Crystal & System & Theory & Ionization energy [eV] & experiment \\
\hline
InSb & (110) face, 4.7-Å-thick slab & PBE+D3 & 4.6 & ionisation energy 4.77 eV (single crystal, (110) face, photoelectric threshold) \\